Task: estimate the r²SCAN result for TiAu4 (I4/m).
Answer: percent change of axes for 1 percent of volume (a) 0.35 and percent change of axes for 1 percent of volume (c) 0.30

Task: estimate the r²SCAN result for Zn3BeO4 (Pmn21, no. 31).
Answer: percent change of axes for 1 percent of volume (a) 0.36, percent change of axes for 1 percent of volume (b) 0.34 and percent change of axes for 1 percent of volume (c) 0.30